Ta9MnFe10Sb10 [Pmm2] was studied in r2SCAN meta-GGA, where its bulk modulus equals 167 GPa.
Within HSE06 hybrid DFT, monoclinic Rb2Hf3O6(O2) [#11] is found to have a calculated band gap of 4.8 eV.
NaMo2O4 [P-1] was studied in HSE06 hybrid DFT, where its calculated least direct gap equals 1.00 eV.
Within r2SCAN meta-GGA, AgCuHgGaS4 [I-4] (wavelength: 1064, thickness: 10) is found to have a least plasma energy over polarisations of 2.42 eV, a ratio of the second-greatest to the greatest of the three principal plasma energies of 1, a width of the clear window above the lowest plasmon of 0.00 eV, a reflectance at 1064 nm of 53 %, a plasmonic quality −ε1/ε2 at 1064 nm of 1.07 and a lightness L* of 49.
Within r²SCAN+U, rhombohedral MnPtRh2O6 [#146] (temperature: 300) is found to have a share of the heat-carrying phonons' scattering that is by four-phonon collisions at 300 K by the Boltzmann equation in r2SCAN+U of 2.7 % and a free path beyond which half of the heat is carried at 300 K by the Boltzmann equation in r2SCAN+U of 121.8 nm.
orthorhombic Hf2Nb9Tc [#25] was studied in DFT (PBEsol), where its logarithmic mean energy of the phonons that couple, with spin-orbit coupling equals 13.8 meV, its London penetration depth without defects, with spin-orbit coupling equals 54 nm, its coherence length without defects, with spin-orbit coupling equals 17 nm, its spread of the superconducting gap over the Fermi surface, with spin-orbit coupling equals 25 % and its product of λ and the phonons' mean square energy, with spin-orbit coupling equals 317 meV².
Experiment gives GaSb0.5As0.5 (alloy, F-43m) a band gap of 0.81 eV. orthorhombic ordered GaSb0.5As0.5 [#33] was studied in HSE06 hybrid DFT, where its calculated least direct gap equals 1.07 eV.
Within r2SCAN meta-GGA, the (114) surface of HfCuSi [I4/mmm] is found to have a surface energy of 2.2 J/m2.